DFT results

With LDA, we obtain for the (110) surface of Ti3Fe2Ga (P4/mmm) (8.2 Å film) (remark: doubtful: it includes the strain energy of another functional's geometry) an E_surf of 2.31 J/m2. Calculations on the (110) surface of Ga2SiS (I-42d) (7.8 Å film) with r2SCAN yield an E_surf of 0.76 J/m2. Calculations on TiPt₂Zn₂(001) (C2/m) (t_film = 13.3 Å) with r2SCAN+SOC (remark: doubtful: it includes the strain energy of another functional's geometry) yield an E_surf of 1.38 J/m2. With OFR2, we obtain for Pt₂AuSn₆(101̄0) (P3̄1m) (t_film = 17.3 Å) (remark: doubtful: it includes the strain energy of another functional's geometry) an E_surf of 0.95 J/m2. Calculations on Zr₂N(001) (I4₁/amd) (t_film = 11.9 Å) with PBEsol yield an E_surf of 1.92 J/m2. Calculations on the (101) surface of MoRh3Zn2 (P4/mmm) (5.4 Å film) with LDA (remark: doubtful: it includes the strain energy of another functional's geometry) yield an E_surf of 2.52 J/m2. Calculations on the (110) surface of Cd2SSe (I41/amd) (3.9 Å film) with PBEsol yield an E_surf of 0.44 J/m2. With PBEsol, we obtain for SrMg₂Sn₂(100) (P4/nmm) (t_film = 4.7 Å) an E_surf of 0.63 J/m2.